We ran rev-vdW-DF2 on the reaction Ru(CH3CH(CH2)CH3)Cl(CO)3* → Ru(CH3C(CH2)CH3)Cl(CO)3* + H* on Al-terminated RuAl(100) (remark: this method missed its lab check; the barrier may be too low, as DFT didn't follow the whole path; a much lower path may exist; no saddle was found on the path) and found that its forward barrier on the proposed reaction coordinate, measured from the adsorbed reactant is 1.22 eV.
When the reaction [C4H9O]* + Ru(tmm)(CO)3 → [C4H9O]Ru(tmm)(CO)2* + CO (Ru(tmm)(CO)3 = tricarbonyl(trimethylenemethane)ruthenium) at a full inhibitor layer of butanal (bound by butanal + H* → C4H9O*; 3.0 per nm²), less one molecule per cell, on hydroxylated ZrO$_{2}$($\bar{1}$11) in the monoclinic phase, with 4.5 bridging OH/nm² (supercell area of 1.33 nm²) is calculated with r²SCAN+rVV10 (remark: an unconfirmed saddle), the q$_{Bader}$ of the reacting O atom at the transition state is -1.15 e, the q$_{Bader}$ of the reacting Ru atom at the transition state is 0.90 e and the q$_{Bader}$ of the reacting C atom at the transition state is 1.15 e.
When Hf$_{0.5}$Zr$_{0.5}$O$_{2}$:Al (6.25 cat%) in the monoclinic P21/c phase with compensating V_O on 1.56% of sites (epitaxially strained to the (001) plane of the polar phase at +3% biaxial strain, in its own lowest-energy orientation, single Hf$_{15}$Zr$_{15}$Al$_{2}$O$_{63}$ SQS) is calculated with DFT-r2SCAN (remark: not checked against measurements), the ⟨ε^S⟩, static relative permittivity is 18.7, the clamped static ε$_{⊥}$ with the long axis and the twofold axis in-plane is 20.4, the mean electronic dielectric constant is 4.57, the ε$_{min}$^S (static, smallest principal value) is 16.1, the second-largest principal static permittivity at constant strain is 19.1 and the highest principal component of the static clamped-strain permittivity is 20.9.
When initially unpassivated palladium (110) surface with chlorine adsorbed to an areal density of 14.0 atoms/nm² (cell area 0.86 nm²) is calculated with r²SCAN+rVV10 (remark: a rebuilt layer, which a real surface needn't reach; its electronic state is in doubt; r2SCAN+rVV10's magnetism here may be an artefact), the initial mean Bader charge of surface Pd later bonded to 1 added Cl is 0.00 e, the average Bader charge on surface Pd atoms with 1 added Cl, after surface modification is 0.12 e, the d$_{bb}$(Pd–Pd), mean over intact back bonds, before modification, surface Pd bonded to 1 added Cl is 2.753 Å and the average length of the unbroken Pd–Pd back bonds after surface modification, for surface Pd atoms with 1 added Cl attached is 2.761 Å.
When the aqueous half-reaction [Mn(HO2)2(H2O)4]⁺ + e⁻ ⇌ [Mn(HO2)2(H2O)4] (ligand, in any protonation state: peroxide) is calculated with r²SCAN-D4/SMD//B3LYP-D4 with no outer waters and a literature proton hydration energy (remark: the same calculation in ωB97M-V/SMD missed its lab check; the method's mean absolute error on like measurements is 0.26 V), the standard electrode potential vs SHE is -0.35 V.
We ran transition-state theory on r²SCAN+rVV10 on the reaction MoCl5 → MoCl4* + Cl* at a full inhibitor layer of butylphosphonic acid (bound by BuPO3H2 → PC4H10O3* + H*; 3.8 per nm²), less one molecule per cell, on clean (001) surface of C54-TiSi$_{2}$ (at a gas pressure of 10 Pa, in a 1.57 nm² simulation cell) (remark: not checked against measurements; an unconfirmed saddle; other bonds change too; the adsorbed precursor is ionized, so this holds only at about one per cell; the slab has a lower form; with estimated vibrations) and found that its base-10 logarithm of the per-site net rate in s⁻¹ at 250 °C, assuming no competing reactions is 4.1, its base-10 logarithm of the per-site net rate in s⁻¹ at 400 °C, assuming no competing reactions is 4.1 and its base-10 logarithm of the per-site net rate in s⁻¹ at 550 °C, assuming no competing reactions is 4.0.
When a polar o-phase (Pca21) HfO$_{2}$ (010) film with 6 layers of metal ions and vacuum on both sides (bare slab, polar direction along c) is calculated with r²SCAN+rVV10 (remark: not checked against measurements), the surface stress along the 5.04 Å cell edge (tensile positive) is -2.23 N/m, the surface stress ⊥ 5.04 Å cell edge (+ tensile, − compressive) is 1.14 N/m and the surface shear stress magnitude along the 5.04 Å cell vector is 0.01 N/m.
When a Zn atom (neighbours O at 1.97, 2.02, 2.03, 2.22 and 2.35 Å; H at 1.88 Å; nearest metal Zn at 2.99 Å; 1.88 Å from the defect) at interstitial H (charge 0; as H on metal; nearest metals Zn at 1.8 Å, Zn at 1.9 Å, Zn at 2.9 Å, Zn at 2.9 Å and Ga at 3.2 Å) in amorphous indium gallium zinc oxide with an atomic ratio of In:Ga:Zn = 1:1:4 is calculated with DFT-r2SCAN (remark: a learned potential made the glass; this form is never the stable one in HSE06), the s-projected atomic spin population (PAW sphere) is -0.008 electrons, the n$_{p}$↑ − n$_{p}$↓ within the atomic PAW sphere is -0.004 electrons and the d contribution to the atomic spin moment inside the PAW sphere is 0.047 electrons.